Calculated properties

We ran DFT-r2SCAN on a (10-10) slab of YPtGa (P-62m) (6.3 Å film) and found that its computed band gap is 0.00 eV.

When a (10-10) slab of SrAs (P-62m) (21.4 Å film) is calculated with PET-OMat-S (machine-learned potential), the surface energy is 0.70 J/m².